- TaNbRu<sub>4</sub> (space group P-3m1), fixed TaNbCo<sub>4</sub> cell: DFT-r2SCAN N(E) within ~0.4 eV of E<sub>F</sub> 0.767 states/eV per atom
- Ga<sub>6</sub>AlPSb<sub>6</sub> (space group Imm2): SevenNet-0 (machine-learned potential) formation energy per atom -0.17 eV per atom
- Cr<sub>2</sub>GaN (space group R3m), non-spin-polarized: DFT-r2SCAN N(E) within ~0.4 eV of E<sub>F</sub> 1.043 states/eV per atom, energy difference ΔE relative to the ferromagnetically initialised solution 402.7 meV per Cr atom
- Ba4Zr3Te10 (space group I4/mmm): vdW-DF2 calculated E<sub>gap</sub> 0.00 eV